Computed values

## HfRuIrAl (F-43m)
HSE06 results
calculated VBM–CBM gap: 0.60 eV

## Al3PAs2 (Imm2), at 8 GPa
MS2 results
calculated minimum direct band gap: 1.760 eV